gas-phase reaction GeCl3I → GeCl2I + Cl by a collision-limit estimate on PBE0-D3(BJ) (remark: not checked against measurements) -> log10 of an upper bound on the high-pressure rate constant in s⁻¹ (200 °C) -21.0, log10 of an upper bound on the high-pressure rate constant in s⁻¹ (300 °C) -14.2, log10 of an upper bound on the high-pressure rate constant in s⁻¹ (400 °C) -9.5
w-AlN, Si-on-N substitution (SiN), total magnetization (μB): 2 for q = +1, 1 for q = 0 by DD-r2SCAN (remark: such values missed their lab check) -> emission width at 0 K (hole capture at charge 0) 0.48 eV
gas-phase reaction SeMeBr → SeMe + Br by PBE0-D3(BJ) -> Se-Br distance to the leaving ligand in the reactant 2.313 Å, total Wiberg-Mayer bond order to the leaving ligand 0.96, relaxed force constant of the bond that breaks 224 N/m, Bader charge on the leaving ligand in the reactant -0.24 e, electronic dissociation energy to unrelaxed fragments 249 kJ/mol
gas-phase reaction HfEt4 → HfEt3 + Et by PBE0-D3(BJ) (remark: not checked against measurements) -> bond dissociation enthalpy at 298 K 302.3 kJ/mol, reaction entropy at 298 K and 1 bar 179 J/(mol K)
Cd–Hg pair (neutral atoms, isolated), lowest electronic state found, relative to the separated-atom limit by scalar-relativistic MP2 (remark: not checked against measurements) -> interaction energy (0.9 Å apart) 506.6 eV, interaction energy (1 Å apart) 325.1 eV, interaction energy (1.1 Å apart) 211.8 eV, interaction energy (1.2 Å apart) 140.1 eV, interaction energy (1.3 Å apart) 93.40 eV, interaction energy (1.4 Å apart) 61.77 eV
a-Ga-Zn-O (cation ratio Ga:Zn = 1:2), Zn atom (bonded to 4 O; 2.52 Å from the defect) at interstitial H (charge -1; as a hydroxyl; nearest metals Ga at 2.4 Å, Zn at 2.5 Å, Zn at 2.5 Å, Zn at 2.6 Å and Zn at 3.0 Å) by HSE06 on r2SCAN geometries (remark: such values missed their lab check; a learned potential made the glass; it may ionize in a larger cell; metals trap two of the electrons, and in HSE06 such forms are almost never as stable as charge +1) -> quadrupole coupling C_Q of ⁶⁷Zn -15.8 MHz
aqueous half-reaction [WO2(OH)2(H2O)2] + H⁺ + e⁻ ⇌ [WO(OH)3(H2O)2] by LC-ωPBE-D3(BJ)/SMD//B3LYP-D4 with no outer waters (remark: the same calculation in ωB97M-V/SMD missed its lab check; the method's mean absolute error on like measurements is 0.44 V) -> standard reduction potential vs SHE -0.42 V
polar orthorhombic (Pca21) HfO2, on a (101) polar-phase template at -1% epitaxial strain, each phase in its own minimum-energy orientation by r2SCAN+rVV10 -> volume per cation site 32.72 Å³, mean in-plane stress (positive if tensile) -4.2 GPa
2H-WS2 (P63/mmc) substitutionally doped with tantalum to 7.7×10²⁰ cm⁻³ (4.17% of the tungsten sites), bulk layered structure, periodically repeated neutral impurities, r2SCAN+rVV10 lattice of the pure host, spin-orbit coupling not included by HSE06 on r2SCAN+rVV10 geometries (remark: not checked against measurements) -> dopant scattering potential for holes (rms matrix element times cell volume, between states 0.66 Å⁻¹ apart and 0.67 eV from the band edge) 96 eV Å³
pristine W(110), tetrakis(tert-butoxo)hafnium adsorbed on a full inhibitor layer of butanethiol (bound by BuSH → C4H9* + S* + ½ H2; 2.7 per nm²), in-plane cell area 1.48 nm² by transition-state theory on r2SCAN+rVV10 (remark: not checked against measurements; the inhibitors move aside, over an unknown barrier; with estimated vibrations) -> Arrhenius activation energy of molecular desorption (250 °C) 0.83 eV, log10 of the prefactor of molecular desorption in s⁻¹ (250 °C) 20.8, log10 of the rate constant of molecular desorption in s⁻¹ (150 °C) 10.9, log10 of the rate constant of molecular desorption in s⁻¹ (250 °C) 12.8
fluorinated monoclinic HfO2(-111) surface at a F coverage of 18.3 nm⁻², reaction Hf(HCOO)4* → Hf vacancy + Hf(HCOO)4(g) at a top Hf atom (originally bonded to already come out onto the surface, 6.3 Å from its site, and has 6 F), rebuilt surface, 1.31 nm² simulation cell by RPBE//r2SCAN+rVV10 (remark: not checked against measurements; the surface has many rebuilt forms, and lower ones may exist; the surface is metastable, as it has a lower form) -> desorption energy of the etch product 0.90 eV
bare Mo(110), HfI4 adsorbed, 1.12 nm² cell by transition-state theory on optB88-vdW//r2SCAN+rVV10 (remark: not checked against measurements) -> Arrhenius activation energy of molecular desorption (250 °C) 4.88 eV, log10 of the rate constant of molecular desorption in s⁻¹ (150 °C) -40.5, log10 of the rate constant of molecular desorption in s⁻¹ (250 °C) -29.4, log10 of the rate constant of molecular desorption in s⁻¹ (350 °C) -21.9, log10 of the rate constant of molecular desorption in s⁻¹ (450 °C) -16.4